DFT results

Calculations on the complex formed by O at the C position and P at the C position in 4H-SiC (4H polytype, charge +1, on the C site with 4 Si at 1.89 Å) with DFT (r2SCAN) (remark: such values missed their lab check) yield an initial-state E_B(defective) − E_B(pristine) for C 1s, averaged over 2 atoms 2.5 Å from the defect center of 0.30 eV, a ΔE_B(C 1s) w.r.t. perfect bulk (initial-state approx., 1 atom, 3.0 Å from defect center) of 0.30 eV, a ΔE_B(C 1s) w.r.t. perfect bulk (initial-state approx., 1 atom, 3.3 Å from defect center) of 0.68 eV, a ΔE_B(C 1s) w.r.t. perfect bulk (initial-state approx., 1 atom, 3.4 Å from defect center) of 0.70 eV, an initial-state E_B(defective) − E_B(pristine) for C 1s, averaged over 2 atoms 3.9 Å from the defect center of 0.17 eV and an initial-state E_B(defective) − E_B(pristine) for C 1s, averaged over 2 atoms 4.0 Å from the defect center of 0.46 eV.